Simulation summary

Formula, Symmetry, Theory, E_form [eV/atom]
Nb2PdTe4, "C2/m, No. 12", r2SCAN, -0.49